Calculated properties

- CuAu-type InGaAs2, Va_{As}–Si_{Ga} pair, In and Ga in alternate (001) planes (the real alloy is mostly random), charge 0, atom: In with 3 As at 2.69 to 2.76 Å and 1 In at 2.95 Å, 2.1 Å from the defect: r²SCAN ΔSCF (remark: such values missed their lab check, which had only other elements; one k-point can split like atoms by about 0.3 eV) ΔEB(In 3d) relative to the perfect crystal -0.15 eV, initial-state component of the indium 3d XPS chemical shift, referenced to the defect-free host -0.01 eV, screening contribution to the In 3d binding-energy shift with respect to the pristine crystal -0.14 eV
- EtCp adsorbed on Al/Ru-terminated RuAl(110): rev-vdW-DF2 q_ads (Bader) -0.74 e, ΔΦ_ads at an area of 1.01 nm² per adsorbate -0.93 eV, harmonic ν_max of the adsorbate 3072 cm⁻¹
- V2N (P-31m), Si migration by the vacancy mechanism, on V's site, paired with a vacancy of V: r²SCAN net Bader charge of the Si atom in the transition state 0.36 e, magnetic moment of Si at the transition state 0 μ_B, saddle-point relaxation volume -2.6 Å^3, nearest silicon-nitrogen distance at the transition state 1.92 Å, nearest silicon-vanadium distance at the transition state 2.36 Å
- columbium (Nb) (Im-3m), Sb on Nb's site at the 1/2⟨111⟩ screw dislocation, 1/2⟨111⟩ dislocation, line along ⟨111⟩, one defect every 8.5 Å along the dislocation: RPBE on PBEsol geometries (remark: the same calculation in r2SCAN missed its lab check in other metals; only the best place tried, as it's hardly bound or is repelled) defect–dislocation interaction energy, with attraction counted as positive 0.04 eV
- baddeleyite-type hafnium(IV) oxide, Sn_{Hf}–Ca_{Hf} pair, charge -1, spin 1/2, about C1 symmetry, nucleus: Sn with 6 O at 2.00 to 2.13 Å, part of the defect, 2.0 Å from the atom with the most spin: r²SCAN on HSE06 geometries (remark: this charge is never the stable one; the isotropic part lacks core polarization) a_iso(¹¹⁹Sn) 123 MHz, axial component b of the tin-119 hyperfine tensor (A∥ = A_iso + 2b) 5.23 MHz
- amorphous In-Ga-Zn oxide (In:Ga:Zn = 3:2:1), Ga atom (bonded to 4 O; 3.03 Å from the defect) at an O vacancy holding two H (charge 0; as two H on metals; the missing O was bonded to 1 In, 1 Ga and 1 Zn; nearest metals Ga at 1.8 Å, Zn at 1.9 Å, In at 2.2 Å, Ga at 3.2 Å and Ga at 3.5 Å): r²SCAN (remark: such values missed their lab check; a learned potential made the glass) ⁷¹Ga NMR quadrupolar coupling parameter C_Q 21.1 MHz, quadrupolar asymmetry parameter ηQ 0.34
- Ga_Si substitutional defect near the Si3N4/GaN interface, polar-face model, 5.0 Å into the amorphous Si3N4 from interface 2, the N face, (000-1), of GaN against Si3N4, at a site bonded to 4 N: HSE (remark: one site in one model; involves a charge at which the stack's own anions bond to each other; this method missed its lab check) U_eff (q = 0) 0.18 eV
- wurtzite GaN (P63mc), Ca on Ga's site next to Ge on Ga's site, charge 0, atom: N with 1 Ge at 1.83 Å, 2 Ga at 1.93 Å and 1 Ca at 2.25 Å, 1.8 Å from the defect: HSE06 ΔSCF on r²SCAN geometries (remark: such values missed their lab check) ΔEB(N 1s) relative to the perfect crystal -0.24 eV
- thermal ALD of NiSi on Ni/Si-terminated NiSi(010) (axes b < a < c) from Ni(CH2CHCH2)2, then SiH4, then H2, doses: 10 Pa for 2 s then 100 Pa for 10 s then 100 Pa for 10 s, with 5 s purges: a mean-field microkinetic model on r²SCAN+rVV10//rev-vdW-DF2 (worse than guessing on published processes) (remark: this model missed its lab check; growth from the precursor alone may be false; the precursor already loosens a ligand as it lands; the model has no sink for the precursor's carbon, so any that stays limits growth; saturation is unsure, as dense layers rebuild the surface; no growth of NiSi, with solid SiC favoured; that may be false, as this functional puts deposition too far uphill; a gap in growth may be false, as a full layer can jam in the model) net growth per cycle of nickel at a deposition temperature of 200 °C 0.11 atoms/nm², net growth per cycle of silicon at a deposition temperature of 200 °C 0.21 atoms/nm²
- Al(100) slab, initially bare, with N surface coverage of 18.9 atoms per square nanometre, 1.27 nm² surface cell: r²SCAN+rVV10 (remark: a rebuilt layer, which a real surface needn't reach) nbb,broken per simulation cell 142
- one hydrogen atom replacing aluminum in the outermost plane of the aluminum-terminated (110) face of gamma-TiAl, indices of the four-atom cell, H sits at the side of the vacancy, whose formation is included: RPBE on rescaled rev-vdW-DF2 geometries (remark: the same calculation in rev-vdW-DF2 missed its lab check on pure metals) energy to substitute H for Al, with H from ½ H2(g) and Al returned to Al(s) 0.78 eV, segregation energy relative to the equivalent site 5.5 Å below the surface (negative if this site is favored) -1.33 eV
- titanium diboride (TiB2) (P6/mmm), bismuth diffusing by the vacancy mechanism, substituting for Ti, as a complex with a vacant Ti site: RPBE on r²SCAN geometries (remark: not checked against measurements; may not be converged with the cell's size) vacancy–solute binding energy, positive for attraction 0.74 eV